Simulation summary

BeZn₃Te₄ [P4̄3m], Zn on the Te site (Zn_Te) | HSE | charge-state transition level (-/2-) referenced to the VBM 1.99 eV | charge-state transition level (-/2-) under the CBM 0.79 eV